Simulation summary

Compound & Space group & Case & Theory & Remark & Substitution energy E$_{sub}$ [eV] \\
\hline
Mg$_3$NiO$_4$ & Pm$\bar{3}$m & Bi on the Ni site (BiNi), substituted fraction x = 1/8 & HSE06 hybrid DFT & doubtful: it includes the strain energy of another functional's geometry & 6.81 \\